Relaxed structures from a DFT study of Nb on Ga's site in GaAs (F-43m)

They can include metastable forms and reference structures, such as a clean host or a free molecule. Learned potentials proposed many of the starting structures, and made any amorphous part.

A periodic cell (As128Ga127Nb, charge +1, net moment 1 μB), relaxed in HSE06:
256
Lattice="-11.3671 11.3671 11.3671 11.3671 -11.3671 11.3671 11.3671 11.3671 -11.3671" pbc="T T T"
Ga 11.364 11.365 -11.366
Ga 11.369 8.526 -8.527
Ga 8.526 11.37 -8.527
As 7.106 7.107 -7.101
As 9.945 9.946 -7.108
Ga 5.693 5.694 -5.668
Ga 11.369 5.685 -5.682
Ga 8.528 8.529 -5.681
Ga 14.215 8.516 -5.696
Ga 5.684 11.37 -5.682
Ga 8.516 14.216 -5.696
As 7.108 4.265 -4.255
As 12.788 4.262 -4.263
As 18.468 4.263 -4.258
As 4.264 7.109 -4.255
As 9.947 7.106 -4.262
As 7.105 9.948 -4.262
As 12.784 9.935 -4.281
As 4.262 12.789 -4.263
As 9.935 12.785 -4.281
As 4.262 18.468 -4.258
Ga 5.685 2.844 -2.836
Ga 11.369 2.843 -2.84
Ga 17.047 2.84 -2.84
Ga 2.843 5.686 -2.836
Ga 8.529 5.686 -2.837
Ga 14.21 5.681 -2.844
Ga 5.686 8.53 -2.837
Ga 11.372 8.522 -2.843
Ga 2.843 11.37 -2.84
Ga 8.521 11.373 -2.843
Ga 5.68 14.211 -2.844
Ga 2.84 17.048 -2.84
As 1.419 1.42 -1.418
As 7.105 1.421 -1.419
As 12.789 1.421 -1.421
As 18.469 1.421 -1.42
As 4.263 4.264 -1.418
As 9.948 4.263 -1.42
As 15.628 4.262 -1.421
As 1.42 7.106 -1.419
As 7.107 7.108 -1.42
As 12.788 7.101 -1.422
As 4.262 9.948 -1.42
As 9.947 9.947 -1.428
As 1.421 12.789 -1.421
As 7.101 12.789 -1.422
As 4.262 15.629 -1.421
As 1.42 18.469 -1.42
Ga 11.367 0.002 -0.002
Ga 17.049 0.002 0.001
Ga 2.841 2.842 0
Ga 8.526 2.842 0
Ga 14.208 2.842 0
Ga 5.685 5.686 0.001
Ga 11.367 5.681 0.001
Ga 17.049 5.681 -0.002
Ga 2.841 8.527 0
Ga 8.525 8.526 0.005
Ga 14.208 8.514 0
Ga 11.345 11.345 0.028
Ga 0.002 11.368 -0.002
Ga 5.681 11.368 0.001
Ga 2.841 14.209 0
Ga 8.513 14.209 0
Ga 0.002 17.05 0.001
Ga 5.681 17.05 -0.002
Ga 2.841 19.891 0
As 12.788 -1.417 1.422
As 18.471 -1.419 1.42
As 4.263 1.42 1.418
As 9.948 1.421 1.419
As 15.628 1.421 1.42
As 1.419 4.264 1.418
As 7.105 4.263 1.419
As 12.789 4.262 1.42
As 18.469 4.263 1.419
As 4.262 7.106 1.419
As 9.946 7.103 1.42
As 15.628 7.101 1.422
As 1.42 9.948 1.419
As 7.102 9.946 1.42
As 12.789 9.936 1.424
As -1.418 12.789 1.422
As 4.262 12.789 1.42
As 9.936 12.79 1.424
As 1.421 15.629 1.42
As 7.101 15.629 1.422
As -1.42 18.471 1.42
As 4.262 18.469 1.419
Ga 11.372 -2.838 2.843
Ga 17.057 -2.833 2.849
Ga 2.843 -0.002 2.836
Ga 8.529 -0.003 2.836
Ga 14.21 0.003 2.844
Ga -0.002 2.844 2.836
Ga 5.685 2.84 2.836
Ga 11.369 2.84 2.839
Ga 17.047 2.843 2.839
Ga 2.839 5.686 2.836
Ga 8.524 5.681 2.84
Ga 14.206 5.681 2.844
Ga -0.004 8.53 2.836
Ga 5.681 8.525 2.84
Ga 11.359 8.517 2.849
Ga -2.839 11.373 2.843
Ga 2.84 11.37 2.839
Ga 8.517 11.36 2.849
Ga 0.002 14.211 2.844
Ga 5.68 14.207 2.844
Ga 2.843 17.048 2.839
Ga -2.834 17.058 2.849
As 12.784 -4.251 4.281
As 4.264 -1.425 4.255
As 9.947 -1.422 4.262
As 15.63 -1.418 4.265
As 1.42 1.421 4.254
As 7.108 1.419 4.255
As 12.788 1.421 4.263
As 18.468 1.421 4.258
As -1.425 4.265 4.255
As 4.262 4.263 4.254
As 9.949 4.263 4.258
As 15.629 4.262 4.263
As 1.418 7.109 4.255
As 7.104 7.105 4.259
As 12.787 7.102 4.265
As -1.423 9.948 4.262
As 4.262 9.95 4.258
As 9.943 9.944 4.266
As -4.253 12.785 4.28
As 1.421 12.789 4.263
As 7.102 12.787 4.265
As -1.419 15.63 4.265
As 4.262 15.629 4.263
As 1.42 18.468 4.258
Ga 11.368 -5.685 5.695
Ga 8.528 -2.845 5.681
Ga 14.215 -2.833 5.696
Ga 0.001 0.001 5.671
Ga 5.693 -0.01 5.668
Ga 11.369 -0.001 5.682
Ga 2.841 2.842 5.667
Ga 8.533 2.835 5.671
Ga 14.208 2.842 5.683
Ga -0.011 5.694 5.668
Ga 5.681 5.682 5.671
Ga 11.365 5.681 5.685
Ga -2.846 8.529 5.681
Ga 2.834 8.535 5.671
Ga 8.521 8.522 5.686
Ga 14.202 8.516 5.696
Ga -5.686 11.368 5.695
Ga -0.002 11.37 5.681
Ga 5.68 11.366 5.685
Ga 11.357 11.357 5.699
Ga -2.834 14.216 5.695
Ga 2.841 14.209 5.683
Ga 8.516 14.202 5.695
As 12.787 -7.104 7.113
As 4.263 -4.265 7.101
As 9.945 -4.262 7.108
As 7.106 -1.423 7.101
As 12.787 -1.417 7.109
As 4.267 1.416 7.083
As 9.948 1.42 7.102
As -4.265 4.263 7.102
As 1.416 4.268 7.083
As 7.114 4.266 7.086
As 12.788 4.262 7.104
As -1.424 7.107 7.101
As 4.265 7.116 7.086
As 9.944 7.103 7.105
As -4.263 9.946 7.108
As 1.42 9.949 7.101
As 7.102 9.945 7.105
As 12.785 9.942 7.112
As -7.105 12.788 7.113
As -1.418 12.788 7.109
As 4.261 12.789 7.104
As 9.942 12.786 7.112
Ga 11.365 -8.527 8.531
Ga 8.526 -5.686 8.526
Ga 5.69 -2.85 8.518
Ga 11.369 -2.843 8.526
Ga 2.865 -0.033 8.484
Ga 8.533 -0.007 8.518
Ga 5.716 2.818 8.484
Ga 11.369 2.84 8.523
Ga -0.033 2.865 8.484
Ga -2.85 5.691 8.518
Ga 2.818 5.717 8.484
Ga 8.528 5.678 8.524
Ga -5.686 8.526 8.526
Ga -0.008 8.534 8.518
Ga 5.677 8.529 8.524
Ga 11.364 8.521 8.53
Ga -8.528 11.365 8.531
Ga -2.843 11.37 8.526
Ga 2.839 11.37 8.523
Ga 8.52 11.364 8.53
As 9.944 -7.104 9.948
As 7.104 -4.265 9.946
As 4.261 -1.431 9.942
As 9.947 -1.421 9.946
As 1.401 1.4 9.89
As 7.114 1.423 9.943
As -1.432 4.261 9.943
As 4.281 4.283 9.89
As 9.949 4.262 9.945
As -4.265 7.104 9.946
As 1.422 7.115 9.942
As 7.103 7.104 9.939
As -7.105 9.945 9.948
As -1.421 9.948 9.946
As 4.261 9.95 9.945
As 9.942 9.943 9.947
Ga 5.704 -0.022 11.338
Ga -0.022 5.705 11.339
Ga 8.523 -8.525 11.367
Ga 11.364 -5.681 11.366
Ga 8.524 -2.841 11.362
Nb 2.841 2.842 11.367
Ga 8.536 2.842 11.367
Ga 5.704 5.705 11.395
Ga -2.842 8.525 11.362
Ga 2.841 8.537 11.367
Ga 8.524 8.525 11.372
Ga -5.682 11.365 11.366
As 9.944 -9.946 12.786
As 9.942 -4.259 12.786
As 7.103 -1.42 12.794
As 4.281 1.4 12.843
As 1.401 4.283 12.843
As 7.114 4.261 12.791
As -1.42 7.104 12.794
As 4.261 7.115 12.791
As -9.947 9.945 12.786
As -4.26 9.943 12.786
Ga 8.52 -5.681 14.203
Ga 5.677 -2.845 14.21
Ga 2.818 -0.033 14.25
Ga -0.033 2.818 14.249
Ga 5.716 2.866 14.249
Ga -2.846 5.678 14.21
Ga 2.865 5.717 14.25
Ga -5.681 8.521 14.203
As 7.102 -4.261 15.629
As 4.265 -1.432 15.648
As -1.432 4.266 15.647
As -4.262 7.103 15.629
As 1.416 1.416 15.651
As 4.267 4.268 15.651
Ga 5.68 -5.682 17.049
Ga -5.683 5.681 17.049
Ga 2.841 2.842 17.066

A periodic cell (As128Ga127Nb, net moment 2 μB), relaxed in HSE06:
256
Lattice="-11.3671 11.3671 11.3671 11.3671 -11.3671 11.3671 11.3671 11.3671 -11.3671" pbc="T T T"
Ga 11.368 8.502 -8.502
Ga 8.503 11.368 -8.503
As 7.105 7.105 -7.105
As 12.791 7.088 -7.088
As 9.945 9.945 -7.102
As 7.088 12.791 -7.088
Ga 5.684 5.684 -5.684
Ga 11.365 5.674 -5.674
Ga 8.525 8.525 -5.682
Ga 5.674 11.365 -5.674
As 7.107 4.264 -4.264
As 12.788 4.257 -4.257
As 4.264 7.107 -4.264
As 9.946 7.104 -4.261
As 7.104 9.946 -4.261
As 4.257 12.788 -4.257
Ga 5.688 2.843 -2.843
Ga 11.366 2.838 -2.838
Ga 17.049 2.842 -2.842
Ga 2.843 5.688 -2.843
Ga 8.526 5.684 -2.841
Ga 14.208 5.683 -2.841
Ga 5.684 8.526 -2.841
Ga 11.367 8.525 -2.842
Ga 2.838 11.367 -2.838
Ga 8.525 11.367 -2.842
Ga 5.683 14.208 -2.841
Ga 2.842 17.049 -2.842
As 1.468 1.469 -1.468
As 7.104 1.421 -1.421
As 12.788 1.419 -1.419
As 18.469 1.422 -1.422
As 4.279 4.28 -1.424
As 9.946 4.262 -1.42
As 15.628 4.263 -1.421
As 1.421 7.105 -1.421
As 7.11 7.11 -1.421
As 12.787 7.105 -1.42
As 4.262 9.946 -1.42
As 9.948 9.948 -1.421
As 1.419 12.789 -1.419
As 7.105 12.787 -1.421
As 4.263 15.629 -1.421
As 1.422 18.469 -1.422
Nb 0.001 0.001 0
Ga 5.683 0 0
Ga 11.367 0 0
Ga 17.05 0 0
Ga 8.525 2.842 0
Ga 14.209 2.842 0
Ga 2.865 2.866 -0.001
Ga 0 5.684 0
Ga 5.693 5.694 0.002
Ga 11.367 5.684 0
Ga 2.842 8.525 0
Ga 8.529 8.529 0.001
Ga 0 11.367 0
Ga 5.683 11.367 0
Ga 2.842 14.209 0
Ga 0 17.05 0
As 7.104 -1.421 1.421
As 12.788 -1.419 1.42
As 18.469 -1.422 1.422
As 4.265 1.423 1.423
As 9.945 1.419 1.42
As 15.629 1.421 1.421
As 1.422 4.266 1.422
As 7.105 4.264 1.421
As 12.788 4.262 1.421
As -1.421 7.105 1.421
As 4.263 7.106 1.421
As 9.947 7.105 1.421
As 1.419 9.946 1.42
As 7.105 9.947 1.421
As -1.42 12.789 1.42
As 4.262 12.788 1.42
As 1.421 15.629 1.421
As -1.422 18.469 1.422
As 1.468 -1.468 1.468
As -1.468 1.469 1.468
Ga 5.687 -2.843 2.843
Ga 11.366 -2.838 2.839
Ga 17.049 -2.842 2.842
Ga 8.525 0 2.842
Ga 14.209 0 2.842
Ga 5.685 2.843 2.843
Ga 11.367 2.838 2.839
Ga 17.046 2.843 2.843
Ga -2.843 5.688 2.843
Ga 2.842 5.685 2.843
Ga 8.526 5.683 2.841
Ga 14.208 5.684 2.841
Ga 0 8.525 2.842
Ga 5.683 8.526 2.841
Ga 11.367 8.525 2.842
Ga -2.839 11.366 2.839
Ga 2.838 11.368 2.839
Ga 8.525 11.367 2.842
Ga 0 14.209 2.842
Ga 5.683 14.208 2.841
Ga -2.842 17.049 2.842
Ga 2.843 17.046 2.843
Ga 2.864 -0.001 2.865
Ga -0.001 2.865 2.865
As 7.106 -4.264 4.264
As 12.788 -4.257 4.257
As 4.278 -1.424 4.279
As 9.946 -1.42 4.262
As 15.628 -1.421 4.263
As 1.422 1.422 4.266
As 7.105 1.421 4.264
As 12.788 1.42 4.262
As -1.424 4.279 4.279
As 4.262 4.263 4.263
As 9.946 4.257 4.257
As 15.627 4.264 4.264
As -4.264 7.107 4.264
As 1.421 7.106 4.264
As 7.103 7.103 4.261
As 12.788 7.104 4.262
As -1.421 9.946 4.263
As 4.257 9.946 4.258
As 9.946 9.946 4.263
As -4.257 12.788 4.257
As 1.42 12.788 4.263
As 7.103 12.788 4.262
As -1.421 15.628 4.264
As 4.264 15.627 4.264
Ga 5.684 -5.684 5.685
Ga 11.365 -5.673 5.674
Ga 2.843 -2.843 5.688
Ga 8.526 -2.841 5.684
Ga 14.208 -2.841 5.683
Ga 0 0 5.684
Ga 5.693 0.002 5.694
Ga 11.367 0 5.684
Ga -2.843 2.843 5.688
Ga 2.842 2.843 5.686
Ga 8.526 2.841 5.684
Ga 14.208 2.841 5.684
Ga -5.685 5.684 5.685
Ga 0.002 5.693 5.694
Ga 5.683 5.683 5.683
Ga 11.368 5.674 5.674
Ga -2.841 8.526 5.684
Ga 2.841 8.526 5.684
Ga 8.524 8.524 5.68
Ga -5.674 11.365 5.674
Ga 0 11.367 5.684
Ga 5.674 11.369 5.674
Ga -2.841 14.208 5.684
Ga 2.841 14.208 5.684
As 7.104 -7.105 7.105
As 12.791 -7.087 7.088
As 4.264 -4.264 7.107
As 9.946 -4.261 7.104
As 1.421 -1.421 7.105
As 7.11 -1.421 7.11
As 12.787 -1.421 7.105
As -1.421 1.421 7.105
As 4.263 1.421 7.106
As 9.947 1.421 7.105
As -4.264 4.264 7.107
As 1.421 4.264 7.106
As 7.103 4.26 7.104
As 12.788 4.261 7.104
As -7.105 7.105 7.105
As -1.422 7.11 7.11
As 4.26 7.103 7.104
As 9.943 7.088 7.089
As -4.262 9.946 7.104
As 1.42 9.947 7.105
As 7.088 9.943 7.089
As -7.088 12.792 7.088
As -1.421 12.787 7.105
As 4.261 12.788 7.104
Ga 11.368 -8.501 8.502
Ga 8.525 -5.682 8.525
Ga 5.683 -2.841 8.527
Ga 11.367 -2.842 8.525
Ga 2.842 0 8.525
Ga 8.528 0.001 8.529
Ga 0 2.842 8.525
Ga 5.683 2.841 8.527
Ga 11.367 2.842 8.525
Ga -2.841 5.684 8.527
Ga 2.841 5.683 8.527
Ga 8.524 5.679 8.525
Ga -5.682 8.525 8.525
Ga 0 8.529 8.529
Ga 5.679 8.524 8.525
Ga 11.366 8.502 8.502
Ga -8.502 11.369 8.502
Ga -2.843 11.367 8.525
Ga 2.842 11.367 8.525
Ga 8.502 11.366 8.503
As 9.945 -7.102 9.945
As 7.103 -4.261 9.946
As 4.262 -1.42 9.947
As 9.947 -1.422 9.948
As 1.419 1.419 9.946
As 7.105 1.421 9.947
As -1.421 4.262 9.946
As 4.257 4.257 9.946
As 9.946 4.262 9.947
As -4.262 7.104 9.946
As 1.42 7.105 9.947
As 7.088 7.088 9.943
As -7.102 9.945 9.945
As -1.422 9.948 9.948
As 4.262 9.946 9.947
As 9.899 9.899 9.9
Ga 8.502 -8.502 11.368
Ga 5.674 -5.674 11.365
Ga 2.838 -2.838 11.367
Ga 8.525 -2.842 11.367
Ga 0 0 11.367
Ga 5.683 0 11.367
Ga -2.839 2.838 11.367
Ga 2.838 2.838 11.368
Ga 8.525 2.842 11.367
Ga -5.674 5.674 11.365
Ga 0 5.684 11.367
Ga 5.674 5.674 11.369
Ga -8.502 8.502 11.368
Ga -2.842 8.525 11.368
Ga 2.842 8.525 11.367
Ga 8.502 8.503 11.366
As 7.088 -7.088 12.792
As 4.257 -4.257 12.789
As 1.419 -1.419 12.789
As 7.105 -1.421 12.788
As -1.42 1.42 12.789
As 4.262 1.42 12.788
As -4.258 4.257 12.788
As 1.42 4.262 12.788
As 7.103 4.261 12.788
As -7.089 7.088 12.792
As -1.421 7.105 12.787
As 4.261 7.104 12.788
Ga 5.683 -2.841 14.208
Ga 2.842 0 14.209
Ga 0 2.842 14.209
Ga 5.683 2.841 14.208
Ga -2.841 5.683 14.208
Ga 2.84 5.684 14.208
As 4.263 -1.421 15.629
As 1.421 1.421 15.63
As -1.421 4.264 15.629
As 4.264 4.264 15.627
Ga 2.842 -2.842 17.05
Ga -2.842 2.842 17.049
Ga 2.843 2.843 17.046
Ga 0 0 17.051
As 1.422 -1.422 18.469
As -1.422 1.422 18.469

A periodic cell (As128Ga127Nb, charge +1, net moment 1 μB), relaxed in DD-r2SCAN (8.6% exact exchange):
256
Lattice="-11.3151 11.3151 11.3151 11.3151 -11.3151 11.3151 11.3151 11.3151 -11.3151" pbc="T T T"
Ga 11.312 11.314 -11.313
Ga 11.316 8.487 -8.487
Ga 8.486 11.318 -8.487
As 7.073 7.074 -7.068
As 9.899 9.9 -7.075
Ga 11.317 5.659 -5.655
Ga 8.488 8.49 -5.655
Ga 14.149 8.476 -5.67
Ga 5.658 11.318 -5.655
Ga 8.476 14.151 -5.67
Ga 5.666 5.667 -5.642
As 12.725 9.888 -4.262
As 9.887 12.726 -4.262
As 7.075 4.245 -4.235
As 12.729 4.243 -4.243
As 18.382 4.244 -4.238
As 4.244 7.076 -4.235
As 9.901 7.073 -4.242
As 15.558 7.07 -4.245
As 7.072 9.902 -4.242
As 4.242 12.73 -4.243
As 7.069 15.559 -4.245
As 4.242 18.383 -4.237
Ga 5.658 2.831 -2.822
Ga 11.317 2.83 -2.826
Ga 16.969 2.827 -2.826
Ga 2.83 5.659 -2.822
Ga 8.49 5.66 -2.823
Ga 14.144 5.655 -2.83
Ga 5.659 8.491 -2.823
Ga 11.319 8.482 -2.83
Ga 2.829 11.318 -2.826
Ga 8.481 11.32 -2.83
Ga 5.654 14.146 -2.83
Ga 2.826 16.97 -2.826
As 1.412 1.413 -1.411
As 7.072 1.415 -1.412
As 12.73 1.415 -1.413
As 18.384 1.415 -1.412
As 4.243 4.245 -1.411
As 9.902 4.243 -1.412
As 15.556 4.243 -1.413
As 1.413 7.073 -1.412
As 7.073 7.075 -1.412
As 12.729 7.069 -1.415
As 4.242 9.903 -1.412
As 9.899 9.9 -1.421
As 1.413 12.731 -1.413
As 7.068 12.73 -1.415
As 4.242 15.557 -1.413
As 1.413 18.385 -1.412
Ga 5.658 -0.002 -0.001
Ga 11.315 0.002 -0.001
Ga 16.971 0.002 0.002
Ga 2.828 2.829 0.001
Ga 8.487 2.829 0.001
Ga 14.143 2.829 0.001
Ga 19.799 2.829 0.001
Ga 5.658 5.659 0.002
Ga 11.315 5.655 0.002
Ga 16.971 5.655 -0.001
Ga 2.828 8.488 0.001
Ga 8.484 8.485 0.006
Ga 14.143 8.475 0.001
Ga 0.001 11.316 -0.001
Ga 5.654 11.316 0.002
Ga 11.291 11.292 0.027
Ga 2.828 14.144 0.001
Ga 8.474 14.144 0.001
Ga 0.001 16.972 0.002
Ga 5.654 16.972 -0.001
Ga 2.828 19.8 0.001
As 12.729 -1.411 1.416
As 18.386 -1.412 1.415
As 4.243 1.413 1.412
As 9.902 1.415 1.414
As 15.556 1.415 1.415
As 1.412 4.245 1.412
As 7.072 4.243 1.413
As 12.73 4.243 1.415
As 18.384 4.243 1.414
As 4.242 7.073 1.413
As 9.9 7.07 1.415
As 15.556 7.069 1.416
As 1.413 9.903 1.414
As 7.069 9.901 1.415
As 12.729 9.891 1.418
As -1.413 12.73 1.416
As 4.242 12.731 1.414
As 9.89 12.731 1.418
As 1.413 15.557 1.414
As 7.068 15.558 1.416
As -1.414 18.387 1.415
As 4.242 18.385 1.414
Ga 11.319 -2.824 2.831
Ga 16.978 -2.821 2.836
Ga 2.83 -0.002 2.824
Ga 8.49 -0.002 2.824
Ga 14.144 0.003 2.831
Ga -0.003 2.831 2.824
Ga 5.658 2.827 2.824
Ga 11.317 2.827 2.827
Ga 16.969 2.83 2.827
Ga 2.826 5.659 2.824
Ga 8.484 5.655 2.828
Ga 14.141 5.655 2.831
Ga -0.004 8.491 2.824
Ga 5.654 8.486 2.828
Ga 11.307 8.478 2.836
Ga -2.826 11.32 2.831
Ga 2.826 11.318 2.827
Ga 8.477 11.308 2.836
Ga 0.001 14.146 2.831
Ga 5.654 14.142 2.831
Ga -2.822 16.98 2.836
Ga 2.829 16.97 2.827
As 7.072 -4.244 4.243
As 4.244 -1.418 4.236
As 9.901 -1.415 4.243
As 15.558 -1.412 4.246
As 1.413 1.414 4.235
As 7.075 1.413 4.236
As 12.729 1.415 4.244
As 18.382 1.414 4.239
As -1.419 4.245 4.236
As 4.242 4.243 4.235
As 9.904 4.244 4.239
As 15.557 4.243 4.244
As -4.245 7.073 4.243
As 1.411 7.076 4.236
As 7.072 7.073 4.24
As 12.728 7.07 4.246
As -1.416 9.902 4.243
As 4.242 9.905 4.239
As 9.897 9.898 4.247
As 1.414 12.73 4.244
As 7.069 12.729 4.246
As -1.413 15.559 4.246
As 4.242 15.558 4.244
As 1.413 18.383 4.239
As 12.725 -4.23 4.263
As -4.232 12.726 4.263
Ga 0 0.001 5.646
Ga 5.666 -0.01 5.643
Ga 2.828 2.829 5.643
Ga 8.495 2.822 5.645
Ga -0.011 5.667 5.643
Ga 5.655 5.657 5.646
Ga 2.821 8.496 5.645
Ga 11.315 -5.658 5.671
Ga 8.488 -2.832 5.656
Ga 14.149 -2.819 5.671
Ga 11.317 -0.001 5.657
Ga 14.143 2.829 5.658
Ga 11.313 5.655 5.66
Ga 16.969 5.659 5.657
Ga -2.833 8.49 5.656
Ga 8.482 8.483 5.66
Ga 14.136 8.476 5.671
Ga -5.66 11.316 5.671
Ga -0.002 11.318 5.657
Ga 5.653 11.314 5.66
Ga 11.304 11.305 5.673
Ga 2.828 14.144 5.658
Ga 8.476 14.137 5.671
Ga -2.82 14.151 5.671
Ga 5.658 16.97 5.657
As 12.728 -7.072 7.081
As 9.899 -4.242 7.076
As 7.073 -1.417 7.069
As 12.728 -1.41 7.078
As 4.247 1.41 7.052
As 9.902 1.414 7.07
As 1.409 4.248 7.052
As 7.083 4.247 7.053
As 12.729 4.243 7.072
As -1.418 7.074 7.069
As 4.246 7.085 7.053
As 9.899 7.071 7.073
As -4.243 9.9 7.076
As 1.413 9.903 7.07
As 7.07 9.9 7.073
As 12.726 9.897 7.08
As -7.073 12.729 7.081
As -1.412 12.729 7.078
As 4.241 12.73 7.072
As 9.896 12.728 7.08
Ga 2.849 -0.035 8.445
Ga 5.691 2.807 8.445
Ga -0.035 2.851 8.445
Ga 2.806 5.693 8.445
Ga 11.312 -8.488 8.493
Ga 8.486 -5.66 8.488
Ga 5.663 -2.837 8.48
Ga 11.316 -2.829 8.488
Ga 8.493 -0.007 8.48
Ga 11.317 2.827 8.485
Ga -2.838 5.665 8.48
Ga 8.489 5.653 8.485
Ga -5.661 8.487 8.488
Ga -0.008 8.494 8.48
Ga 5.651 8.491 8.485
Ga 11.311 8.482 8.492
Ga -8.489 11.313 8.493
Ga -2.831 11.318 8.488
Ga 2.826 11.318 8.485
Ga 8.481 11.313 8.492
As 1.388 1.389 9.842
As 4.267 4.269 9.842
As 9.899 -7.072 9.903
As 7.071 -4.245 9.902
As 4.241 -1.424 9.898
As 9.901 -1.414 9.902
As 7.081 1.416 9.898
As -1.425 4.242 9.898
As 9.903 4.243 9.9
As -4.246 7.072 9.902
As 1.414 7.082 9.898
As 7.072 7.073 9.894
As -7.073 9.9 9.903
As -1.415 9.903 9.902
As 4.241 9.904 9.9
As 9.897 9.898 9.903
Ga 11.312 -5.656 11.314
Ga 8.486 -2.83 11.31
Ga 5.68 -0.023 11.289
Nb 2.828 2.829 11.316
Ga 8.496 2.829 11.316
Ga -0.024 5.681 11.289
Ga 5.68 5.681 11.342
Ga -2.831 8.487 11.31
Ga 2.828 8.498 11.316
Ga 8.486 8.487 11.321
As 9.899 -9.9 12.728
As 9.897 -4.24 12.729
As 7.072 -1.415 12.737
As 7.081 4.242 12.733
As -1.416 7.073 12.737
As 4.241 7.082 12.733
As -9.902 9.9 12.728
As -4.242 9.898 12.729
As 4.267 1.389 12.789
As 1.388 4.269 12.789
Ga 8.481 -5.655 14.139
Ga 5.651 -2.833 14.146
Ga -2.834 5.653 14.146
Ga -5.656 8.482 14.139
Ga 2.806 -0.035 14.187
Ga -0.035 2.807 14.186
Ga 5.691 2.851 14.186
Ga 2.85 5.693 14.187
As 4.246 -1.427 15.579
As 1.409 1.41 15.579
As -1.428 4.247 15.578
As 4.247 4.248 15.579
Ga 2.828 2.829 16.989
